Calculated properties

r²SCAN run on intermetallic Ta8Rh in I4/mmm, No. 139 finished: CIE L* = 81, color coordinate a* = 2, CIELAB b* = 6, colour coordinate C* (CIELAB) = 6